{"formula": "Cl-covered Si(001)-2×1 with rebonded SB steps", "case": "reaction SiH4(g) + Cl* → SiH3* + HCl(g) (exchange with a surface group; the two bonds swap partners) at a surface Si atom that is rebonded to a step, 4.73 nm² cell", "xc": "transition-state theory on rev-vdW-DF2//r2SCAN+rVV10", "remark": "not checked against measurements", "log10 of the reaction rate per free site in s⁻¹ from the gas at 1 Torr and 400 °C": -8.0, "log10 of the reaction rate per free site in s⁻¹ from the gas at 1 Torr and 600 °C": -5.3, "log10 of the reaction rate per free site in s⁻¹ from the gas at 1 Torr and 800 °C": -3.6, "log10 of the reaction rate per free site in s⁻¹ from the gas at 1 Torr and 1000 °C": -2.3, "log10 k_ads→TS (k in s⁻¹) at 400 °C": -0.2}
{"formula": "hydroxylated (101) surface of α-cristobalite SiO2 with 4.9 single silanol groups nm⁻²", "case": "etch step (*CH2)(*O)2SiF + HCl(g) → (*O)2SiClF + *CH3 (HCl breaking the Si-C back bond; CH2 in place of one of the site's O neighbours), periodic surface cell, 1.63 nm² in area", "xc": "transition-state theory on ωB97M-V//r2SCAN+rVV10", "remark": "r2SCAN+rVV10 missed its lab check on barriers", "log10 of the reaction rate per free site (s⁻¹) from the gas at 1 Torr and 25 °C": -32.7, "log10 of the reaction rate per free site (s⁻¹) from the gas at 1 Torr and 250 °C": -17.6, "log10 of the reaction rate per free site (s⁻¹) from the gas at 1 Torr and 600 °C": -9.4, "log10 k_ads→TS (s⁻¹) at 25 °C, adsorbed state as reactant": -29.6, "log10 k_ads→TS (s⁻¹) at 250 °C, adsorbed state as reactant": -11.6, "log10 k_ads→TS (s⁻¹) at 600 °C, adsorbed state as reactant": -2.1}